Simulation summary

TiTaSn, (001) thin film, thickness of about 7 Å, with substitution of the outermost Sn by Al
functional: DFT-PBEsol
density of states within about 0.2 eV of the Fermi level: 1.449 states/eV per atom

PtNiZn3 [C2/c], (001) surface, 8.6 Å film
functional: r2SCAN+rVV10
density of states within about 0.2 eV of the Fermi level: 0.381 states/eV per atom

AgCuAl3 [I4mm], (110) surface plane, 7.9 Å thick film
functional: DFT-HSE06
density of states within about 0.2 eV of the Fermi level: 0.365 states/eV per atom

La3AuZn2 [P4/mmm]
functional: rMS-RPBEl
density of states within about 0.2 eV of the Fermi level: 0.908 states/eV per atom

HfTaVC2 [R3m], (11-20) surface plane, 9.3 Å thick film
functional: vdW-DF3-opt1
density of states within about 0.2 eV of the Fermi level: 0.531 states/eV per atom

Zr2VFe3 [P6_3/mmc], (10-10) surface plane, 8.7 Å thick film
functional: DFT-PBEsol
remark: doubtful
density of states within about 0.2 eV of the Fermi level: 1.126 states/eV per atom
spin polarisation near the Fermi level: -5.50 %
largest spin moment on one atom: 1.976 μB

NiBi [Cmcm], (100) surface plane, 9.2 Å thick film
functional: r2SCAN+rVV10
remark: doubtful
density of states within about 0.2 eV of the Fermi level: 0.562 states/eV per atom

Ta6Nb, (100) thin film, film thickness ~10 Å, {210}-oriented with respect to the parent cubic axes, Zr in place of the outermost Ta
functional: DFT-PBEsol
density of states within about 0.2 eV of the Fermi level: 1.327 states/eV per atom